First-principles data

gaseous NbCl5(C2H4) was studied in PBE0-D3(BJ), where its dipole moment equals 1.86 D, its E_HOMO equals -8.64 eV, its calculated HOMO-LUMO separation equals 4.52 eV, its zero point energy equals 159.0 kJ mol⁻¹, its absolute entropy at 298 K (standard state) equals 470 J/(mol K) and its harmonic vibrational frequency of the most intense IR band equals 390 1/cm. Within ωB97M-V without VV10//ωB97X-D3(BJ), gaseous ZnEt(NCO) (name: ethyl(isocyanato)zinc) is found to have a dipole moment of 4.24 D. Within scalar-relativistic r2SCAN, an isolated pair of neutral Mo and Cd atoms (lowest electronic state found, positive if the Cd end is positive) is found to have an electric dipole moment at an internuclear distance of 0.35 Å of -5.58 D, an electric dipole moment at an internuclear distance of 0.4 Å of -1.52 D, an electric dipole moment at an internuclear distance of 0.45 Å of -2.10 D, an electric dipole moment at an internuclear distance of 0.5 Å of -3.39 D, an electric dipole moment at an internuclear distance of 0.6 Å of -4.41 D and an electric dipole moment at an internuclear distance of 0.7 Å of -3.84 D. Within ωB97X-D3(BJ), gaseous Ta(OOH)F4 is found to have a dipole moment of 2.35 D. Within PBE0-D3(BJ), gaseous SiH3CH3 is found to have an electric dipole moment of 0.82 D, an E_HOMO of -9.23 eV, a calculated HOMO/LUMO gap, ΔE(H-L) of 9.03 eV, a zero-point vibration energy of 159.7 kJ mol⁻¹ and a standard molar entropy S°_m(298 K) of 255 J/(mol K). Within scalar-relativistic r2SCAN, a pair of neutral Ag and Sb atoms in vacuum (lowest electronic state found, positive when Sb carries the partial positive charge) is found to have an electric dipole moment at an internuclear distance of 0.35 Å of -1.70 D, an electric dipole moment at an internuclear distance of 0.4 Å of -1.92 D, an electric dipole moment at an internuclear distance of 0.45 Å of -2.22 D, an electric dipole moment at an internuclear distance of 0.5 Å of -2.77 D, an electric dipole moment at an internuclear distance of 0.6 Å of 1.45 D and an electric dipole moment at an internuclear distance of 0.7 Å of 1.09 D. a pair of neutral K and I atoms in vacuum (lowest electronic state found, positive when I carries the partial positive charge) was studied in scalar-relativistic r2SCAN, where its electric dipole moment at an internuclear distance of 0.6 Å equals -2.23 D, its electric dipole moment at an internuclear distance of 0.7 Å equals -0.18 D, its electric dipole moment at an internuclear distance of 0.8 Å equals -0.78 D, its electric dipole moment at an internuclear distance of 0.9 Å equals -2.44 D, its electric dipole moment at an internuclear distance of 1 Å equals -2.64 D and its electric dipole moment at an internuclear distance of 1.1 Å equals -2.46 D. Within scalar-relativistic r2SCAN, a pair of neutral He and Al atoms in vacuum (lowest electronic state found, positive when Al carries the partial positive charge) is found to have an electric dipole moment at an internuclear distance of 1.2 Å of -2.46 D, an electric dipole moment at an internuclear distance of 1.3 Å of -2.35 D, an electric dipole moment at an internuclear distance of 1.4 Å of -2.19 D, an electric dipole moment at an internuclear distance of 1.5 Å of -2.01 D, an electric dipole moment at an internuclear distance of 1.6 Å of -1.81 D and an electric dipole moment at an internuclear distance of 1.8 Å of -1.40 D.